Computed values

When ordered Hf0.75Zr0.25Sb0.5As0.5 in No. 156 is calculated with r2SCAN, the elastic tensor component C11 is 170 GPa, the elastic tensor component C12 is 81.9 GPa, the elastic tensor component C13 is 94.6 GPa, the elastic tensor component C33 is 192 GPa, the elastic tensor component C44 is 111 GPa and the elastic tensor component C14 is 0.7 GPa.
When Hf3Ga2Al4 in C2/m is calculated with r2SCAN, the bulk resistivity times mean free path along the axis where the product is largest is 34.8 ×10⁻¹⁶ Ω m².
We ran r2SCAN+rVV10 on ordered Bi2Te2.5Se0.5 in No. 12 and found that its interband part of Im ε(ω) at a photon energy of 3 eV is 24 and its interband part of Im ε(ω) at a photon energy of 5 eV is 3.1.
When Y2PtAu3 in No. 25 is calculated with r2SCAN, the CIELAB lightness L* is 72, the redness (a*) is 13, the b* coordinate in CIELAB colour space is 7 and the C*_ab is 15.
We ran r2SCAN shifted to the HSE06 gap on KCdBe2F8 in No. 12 and found that its refractive index n_b at 589 nm is 1.42, its a-axis refractive index at 589 nm is 1.45 and its refractive index at 589 nm normal to the ab plane is 1.99.
When Hf2ON2 in No. 9 is calculated with r2SCAN, the Bader partial charge averaged over Hf sites is 2.50 e, the Bader partial charge averaged over O sites is -1.42 e and the Bader partial charge averaged over N sites is -1.80 e.
When Ag2Zn3Al3 in No. 12 is calculated with r2SCAN, the mean Ag Bader volume is 20.5 Å3, the mean Zn Bader volume is 15.6 Å3 and the mean Al Bader volume is 13.4 Å3.
When KAuZrTe2Se in P21/m is calculated with r2SCAN+rVV10, the theoretical bandgap is 0.13 eV.
We ran r2SCAN on La3Zn4Sn4 in C2/m and found that its lanthanum 5d occupation number per atom is 2.4, its band center ε_5d − E_F of occupied La states is -2.13 eV, its lanthanum 4f occupation number per atom is 0.2, its band center ε_4f − E_F of occupied La states is -1.53 eV, its zinc 3d occupation number per atom is 9.9 and its band center ε_3d − E_F of occupied Zn states is -7.77 eV.
When MgGa2I8 in C2/m is calculated with r2SCAN+rVV10, the average electron effective mass is 0.59 m₀.
We ran r2SCAN on Sc3S4 in No. 139 and found that its elastic tensor component C11 is 211 GPa, its elastic tensor component C12 is 32.6 GPa, its elastic tensor component C13 is 28.5 GPa, its elastic tensor component C33 is 202 GPa, its elastic tensor component C44 is 46.6 GPa and its elastic tensor component C66 is 45.8 GPa.
We ran r2SCAN on Mg15In4Al in P4/mmm and found that its width of the energy range where the principal components of Re ε differ in sign is 0.00 eV and its mean interband ε″ (800–2500 nm) is 45.